DFT (r2SCAN) gives Pt2Ni5Fe [Pbam] a plasma frequency of 5.61 eV, a rms Fermi velocity of 4.59 ×10⁵ m/s, a resistivity times mean free path of 10.1 ×10⁻¹⁶ Ω m², a lowest plasma frequency of 5.44 eV, a highest plasma frequency of 5.84 eV and a resistivity times mean free path along best axis of 8.96 ×10⁻¹⁶ Ω m².
DFT (r2SCAN) predicts that SnCu2Pd6 [C2/m] has a volume of 15 Å³/atom.
r²SCAN+U shifted to the HSE06 gap predicts that GaNiTlO4 [Imma] has a refractive index at 589 nm (along a) of 2.23, a refractive index at 589 nm (along b) of 2.23 and a refractive index at 589 nm (along c) of 2.25.
r²SCAN+rVV10 gives Na2TlAsCl6 [R3] an electrons per atom (filled shells, Cl 3p) of 5.5 and a band centre from the valence band top (filled shells, Cl 3p) of -2.29 eV.